Calculated properties

Crystal  System  Theory  Remark  E_segr vs the solute in its ground-state site in bulk Cu (<0 = bound) [eV]
O diffusion along the Σ19 (331)[1-10] symmetric tilt grain boundary in fcc Cu  -  DFT-PBEsol  the same calculation in r2SCAN missed its lab check  -1.11
P diffusion along the coincidence interface of Cu(111) with Si-terminated 3C-SiC(111)  matched at 13:9 surface cells, rotated by 13.9°, SiC strained by -1.4% and -1.4%  RPBE  the same calculation in r2SCAN missed its lab check; an idealized interface  -0.82
F diffusion along the coincidence interface of Cu(111) with β-Si3N4(0001)  lattices matched 9:1 by surface cells, in-plane rotation 0°, Si3N4 lattice strained to fit by -0.3% and -0.3%  DFT-r2SCAN  this method missed its lab check; an idealized interface  -2.51